Computed values

rhombohedral Li₄MgHg₂Ge (#160)
functional: r2SCAN+SOC
remark: doubtful: it includes the strain energy of another functional's geometry
energy of formation: -0.35 eV/atom

orthorhombic Pd₂Pt₄Ge₃ (#38)
functional: GGA-PBE
energy of formation: -0.44 eV/atom

monoclinic WAsBr (#6), 2D form, 1 layer
functional: PBE+D3(BJ)
energy of formation: 0.16 eV/atom

orthorhombic Pb₃ZrHf₂O₉ (#38)
functional: GGA-PBE
remark: doubtful: it includes the strain energy of another functional's geometry
energy of formation: -2.56 eV/atom